Simulation summary

Compound & Symmetry & Theory & Remark & Energy of mixing ΔE_mix (reference states: HfNbSe2Te2 and HfNbS2Te2, both in space group Cm) [meV/atom] \\
\hline
Hf2Nb2SeS3Te4 & P1 & LDA & doubtful: it includes the strain energy of another functional's geometry & 5.496 \\
Nb2Hf2Se3STe4 & P1 & rVV10 & - & 4.161 \\
NbHfSeSTe2 & P1 & HSE06+D3(BJ) & doubtful: it includes the strain energy of another functional's geometry & 2.241 \\